{"formula": "AlBaCuMgSe₄", "sg": "I-4", "xc": "r²SCAN+rVV10", "magnetic moment per atom [Bohr magnetons per atom]": 0.00}
{"formula": "Ge₄La₅Y", "sg": "P4/mmm", "xc": "r2SCAN", "remark": "the magnetic order is undecided", "magnetic moment per atom [Bohr magnetons per atom]": 0.00}
{"formula": "Hf₂N₄V", "sg": "Cmcm", "xc": "r2SCAN", "magnetic moment per atom [Bohr magnetons per atom]": 0.01}
{"formula": "ordered Ag₃AuTe₁.₇₅Se₀.₂₅", "sg": "P1", "xc": "r2SCAN", "magnetic moment per atom [Bohr magnetons per atom]": 0.00}
{"formula": "FHf", "sg": "Pm-3m", "xc": "r2SCAN", "remark": "the magnetic order is undecided", "magnetic moment per atom [Bohr magnetons per atom]": 0.07}
{"formula": "NiO₅V₂", "sg": "P-1", "xc": "r²SCAN+U", "magnetic moment per atom [Bohr magnetons per atom]": 0.00}
{"formula": "AlRhS₃", "sg": "R3c", "xc": "r²SCAN+rVV10", "magnetic moment per atom [Bohr magnetons per atom]": 0.00}
{"formula": "CoO₆Rh₃", "sg": "C2/m", "xc": "r²SCAN+U", "magnetic moment per atom [Bohr magnetons per atom]": 0.40}